DFT results

Q: What does r²SCAN give for the recoil ejection of F from the surface of amorphous InGaZnO₄ bearing OH, reconstructed and then loaded with 5.2 HF per square nanometre (F coordinated to 1 Zn of the surface, topmost atom 0.69 Å higher, F kicked straight out along the normal, lateral cell area 1.16 nm², 0 K) (remark: a learned potential made the glass)?
A: The bond length d_F–Zn to the substrate before the impulse is 2.03 Å, the QTAIM charge of the kicked F atom prior to the kick is -0.79 e and the average Bader charge on the bonded Zn neighbours prior to recoil is 1.41 e.